DFT results

calcium indium antimonide CaIn₂Sb [No. 123]
functional: HSE06 hybrid DFT
volume: 27.3 Å^3/atom

Se₂Si [No. 164], constrained to the SiS₂ lattice
functional: rVV10
Voigt–Reuss–Hill shear modulus: 41.79 GPa
E_VRH: 109.3 GPa
elastic modulus C11: 234.2 GPa
elastic modulus C12: 85.48 GPa
elastic modulus C13: 41.23 GPa
elastic modulus C33: 115.4 GPa

intermetallic CoPd [No. 221]
functional: DFT (PBEsol)
magnetization M: 1.12 μB per atom
experiment: CoPd (phase not stated): saturation moment per atom = 1.16 μB

intermetallic Ir₄HgGa₃ [No. 123]
functional: SCAN+rVV10
reflectivity R(λ = 589 nm): 45.93 %
index of refraction n for 589 nm light: 2.884
optical extinction coefficient at a wavelength of 589 nm: 2.500
index of refraction n for 193 nm light: 2.517
optical extinction coefficient at a wavelength of 193 nm: 2.132

Mg2AgAlS4 [I-4]
functional: SOGGA11
relative energy vs. I-42m ordering: 13.64 meV/atom

intermetallic BaAg₂Pd [No. 63], (100)-plane biaxial strain: -0.8%
functional: PET-MAD-S 1.6 (machine-learned potential)
volume: 24.5 Å^3/atom

Ca₃GeNi₇Si [No. 166], R-3m ordering, 0% unlike pairs
functional: r2SCAN+rVV10
ΔE_f: -0.33 eV per atom

lanthanum tantalum niobium oxide La₂TaNbO₈ [No. 5], (100)-plane biaxial strain: +0.8%
functional: SevenNet-l3i5 (machine-learned potential)
E_strained − E_unstrained: 0.736 meV/atom
average of the two in-plane principal stresses (tension taken as positive): 0.983 GPa